We ran r²SCAN on aluminum tin sulfide (Al₂SnS₄) [I4, tetragonal] and found that its K_0 is 27 GPa.
We ran r2SCAN+rVV10 on OsIr3 [Pm-3m] and found that its atomic volume is 14.0 Å3/atom.
When Zn₄TeSeS₂ [I-4, tetragonal] is calculated with r²SCAN, the atomic volume is 22.4 Å3/atom.
We ran the study of a defect in DD-RSH-CAM (with r2SCAN+rVV10's lattice and size correction) on hydrogen at an interstitial site in AsON [Pmn2₁, orthorhombic] and found that its formation energy of interstitial H⁺ with the Fermi level at the valence band maximum (DD-RSH-CAM, H₂ gas reference) is -2.05 eV.